DFT results

Task: estimate the r2SCAN with spin–orbit coupling result for Ac2SnI2 in R-3m.
Answer: valence spin splitting 0.00 meV, valence spin splitting coefficient α 0.00 eV Å, conduction spin splitting 0.00 meV and conduction spin splitting coefficient α 0.00 eV Å

Q: What does r2SCAN with spin–orbit coupling give for SiN2H4F2 in C2/m, monoclinic?
A: The valence spin splitting is 0.00 meV, the valence spin splitting coefficient α is 0.00 eV Å, the conduction spin splitting is 0.00 meV and the conduction spin splitting coefficient α is 0.00 eV Å.

Q: What does r2SCAN with spin–orbit coupling give for Ge2OF4 in Cc?
A: The valence spin splitting is 0.00 meV and the conduction spin splitting is 1 meV.

Task: estimate the r2SCAN with spin–orbit coupling result for Co2Rb3H9 in P63/mmc, hexagonal.
Answer: valence spin splitting 0.00 meV, valence spin splitting coefficient α 0.00 eV Å, conduction spin splitting 0.00 meV and conduction spin splitting coefficient α 0.00 eV Å